With LDA, we obtain for ZrTi2N3 (P4/mmm) a DOS within ~0.4 eV of EF of 0.409 states/eV per atom. With r²SCAN+SOC, we obtain for Ga3BNAs3 (Amm2) (remark: doubtful: it includes the strain energy of another functional's geometry) a formation energy from the elements of -0.24 eV per atom. With PBEsol, we obtain for TaRh2Al3 (P4mm) a K0 of 180 GPa. With PET-OMat-S (machine-learned potential), we obtain for Pd2CuSn2 (P-3m1) a volume per atom of 19.0 Å³ per atom. Calculations on Lu2CN2O2 (P6_3/mmc) with r2SCAN yield a crystal density of 7.591 g cm⁻³, a mean distance to the closest neighbouring atom of 1.771 angstrom, a lattice constant a of 3.625 angstrom, a unit cell dimension c of 16.22 angstrom and an average Lu-site bond length (7 nearest neighbors) of 2.334 angstrom. With HSE06, we obtain for CdPb4Te5 (I4/mmm) an electron band mass of 0.17 mₑ. Calculations on SrPdP (P-6m2) with SevenNet-0 (machine-learned potential) yield a formation energy from the elements of -1.01 eV per atom. Calculations on In3GaTe2Se2 (R3m) with r²SCAN+D3(BJ) yield an electron band mass of 0.12 mₑ.